LAK with a full core hole on r²SCAN geometries run on a-Ga-Zn-O (cation ratio Ga:Zn = 1:2), O atom (neighbours Ga at 1.77 Å (which has 3 O), Zn at 1.98 Å (4 O), Zn at 2.04 Å (4 O); 3.35 Å from the defect) at an O vacancy (charge +2; the missing O was bonded to 1 Ga and 2 Zn; nearest metals Zn at 1.7 Å, Ga at 2.6 Å, Zn at 3.1 Å, Zn at 3.2 Å and Ga at 3.3 Å), 1 eV smearing, energy calibration from the experimental ZnO peak position (remark: such values missed their lab check; a learned potential made the glass) finished: X-ray absorption onset E_onset at the O K edge (0.25 Mb criterion) = 530.70 eV, centroid energy of the O K-edge absorption spectrum between 528 and 548 eV = 538.05 eV, O K-edge XANES peak energy (peak 1 of 5) = 531.2 eV, energy of the 2nd of 5 maxima in the oxygen K-edge X-ray absorption spectrum = 534.3 eV, energy of the 3rd of 5 absorption maxima at the oxygen K edge = 535.8 eV, location of the 4th of 5 maxima in the O K-edge absorption cross-section = 542.6 eV
DFT-r2SCAN run on α-quartz silicon dioxide, Li interstitial neighboring a Zr substitutional on Si, spin magnetic moments of 0 and 1 μB in charge states +1 and 0, respectively (remark: such energies were too low in their lab check) finished: vertical photoionization energy for electron emission from charge state 0 = 2.59 eV, vertical emission energy for recombination of a valence band hole with the defect in charge state 0 = 4.02 eV
LAK on r²SCAN geometries run on amorphous phase of In-Ga-Zn-O with 10:1:1 cation stoichiometry, O atom (bonded to 2 In and 1 Ga; 3.97 Å from the defect) at interstitial H (charge -1; as H on metal; nearest metals In at 1.9 Å, In at 2.0 Å, Zn at 2.5 Å, In at 3.0 Å and In at 3.6 Å) (remark: such values missed their lab check; a learned potential made the glass; usually not the lowest form at this charge) finished: nuclear quadrupole coupling constant C_Q of ¹⁷O = 5.03 MHz
r²SCAN+rVV10//rev-vdW-DF2 run on Ni(C₂H₄)Cl(ads) → NiCl(ads) + C₂H₄(ads) on Ni₂Al₃(101̄1) with Al termination (remark: this method puts whole depositions too far uphill; a bond is so stretched that an adsorbate may be little more than its pieces) finished: ΔrE for separately adsorbed species = -0.39 eV
HSE06 on r²SCAN+rVV10 geometries run on polar orthorhombic Hf₀.₅Zr₀.₅O₂ (space group 29) with cation-site Ba at 6.25% and compensating O vacancies on 3.12% of the O sublattice, polar-phase (001) in-plane lattice, ε∥ = 0%, this phase in its lowest-energy epitaxial orientation, single quasirandom Hf₁₅Zr₁₅Ba₂O₆₂ supercell (remark: not checked against measurements) finished: calculated bandgap energy (counting any defect levels) = 5.32 eV
ωB97M-V//r²SCAN+rVV10 run on ZnF2(110), reaction Zn* + 2 F* + THF(g) → Zn vacancy + ZnF2(THF)(g) at a top Zn atom (originally bonded to 5 F), 1.65 nm² cell (remark: not checked against measurements) finished: ΔE_rxn per atom removed (overall reaction) = 3.00 eV
DFT-r2SCAN run on a-Ga-Zn-O (cation ratio Ga:Zn = 2:1), Zn atom (bonded to 4 O; 2.81 Å from the defect) at an O vacancy holding two H (charge +2; as one H on metal and a hydroxyl; the missing O was bonded to 2 Ga and 2 Zn; nearest metals Ga at 1.7 Å, Ga at 2.3 Å, Zn at 2.4 Å, Zn at 2.5 Å and Ga at 3.5 Å) (remark: such values missed their lab check; a learned potential made the glass) finished: zinc-67 quadrupolar coupling C_Q = -21.8 MHz, electric field gradient asymmetry parameter = 0.54
DD-PBE0 on HSE06 geometries run on monoclinic hafnia, W substitutional on Hf neighboring a Sc substitutional on Hf, charge -1, spin 1, about C1 symmetry, nucleus: O with 3 Hf at 2.13 to 2.26 Å and 1 W at 2.16 Å, 2.16 Å from the atom with the most spin finished: a_iso(¹⁷O) = -0.23 MHz, axial component of the ¹⁷O hyperfine tensor, (A∥ − A_iso)/2 = -2.48 MHz, ¹⁷O CQ = -1.79 MHz, net unpaired spin inside the atomic Voronoi polyhedron = 0.055 electrons